Simulation summary

LAK with a full core hole on r²SCAN geometries gives an O atom (neighbours Ga at 1.82 Å (which has 4 O), Ga at 1.86 Å (4 O), In at 2.23 Å (6 O)) in a-InGaZnO4 obtained at a quenching rate of 3 K ps⁻¹ (quenched structure 4, no defects, broadening of 1 eV, energy axis shifted so the ZnO peak matches experiment) (remark: such values missed their lab check; a learned potential made the glass) an onset of the O K-edge absorption (where the cross-section reaches 0.25 Mb) of 532.20 eV, a centroid of the O K-edge absorption (over 528 to 548 eV) of 538.66 eV, a peak energy of the O K-edge absorption (1st of 4 peaks) of 535.3 eV, a peak energy of the O K-edge absorption (2nd of 4 peaks) of 537.3 eV, a peak energy of the O K-edge absorption (3rd of 4 peaks) of 538.4 eV and a peak energy of the O K-edge absorption (4th of 4 peaks) of 545.5 eV.